First-principles data

DFT-r2SCAN predicts that La2AuIn8 [P4/mmm, No. 123] has an a of 4.823 Å and a cell parameter along the c axis of 12.37 Å. DFT-r2SCAN gives Ca substituting for Mg in chalcopyrite magnesium silicon arsenide [I-42d, No. 122] (1 in 16) an a of 5.961 Å, a cell parameter along the c axis of 10.62 Å, a mean dopant–neighbour distance over the 4 closest atoms of 2.805 Å and a volume change per atom of 0.802 %. DFT-r2SCAN predicts that Ba substituting for Ca in CaTi2O4 [Cmcm] (25% Ba) has an a of 3.138 Å, a b-axis lattice constant of 9.762 Å, a cell parameter along the c axis of 10.13 Å, a mean dopant–neighbour distance over the 6 closest atoms of 2.551 Å and a volume change per atom of 3.743 %. DFT-r2SCAN predicts that Nb5Mo3 [P4/mmm, No. 123] has an a of 3.232 Å, a cell parameter along the c axis of 13.02 Å, a calculated density of 9.185 g/cm^3, a mean NN distance of 2.775 Å and a minimum nearest-neighbour distance of 2.765 Å. DFT-r2SCAN gives Pd substituting for Ti in L12 TiPt3 (1 in 8) an a of 3.920 Å, a mean dopant–neighbour distance over the 12 closest atoms of 2.811 Å and a volume change per atom of -0.062 %. DFT-r2SCAN gives Zr substituting for vanadium in TiV2Pt9 [P4/mmm, No. 123] (1 in 8) an a of 3.920 Å, a cell parameter along the c axis of 11.76 Å, a mean dopant–neighbour distance over the 12 closest atoms of 2.807 Å and a volume change per atom of 0.892 %. DFT-r2SCAN gives Cu substituting for Rh in YRh4Ge2 [P42/mnm, No. 136] (1 in 16) an a of 7.657 Å, a cell parameter along the c axis of 3.837 Å, a mean dopant–neighbour distance over the 9 closest atoms of 2.643 Å and a volume change per atom of -0.337 %. DFT-r2SCAN predicts that Ruddlesden–Popper Ba3Zr2O7 has an a of 4.204 Å, a cell parameter along the c axis of 21.86 Å, a calculated density of 6.073 g/cm^3, a mean NN distance of 2.264 Å and a mean nearest-neighbour (NN) distance of zirconium for a coordination number of 6 of 2.105 Å.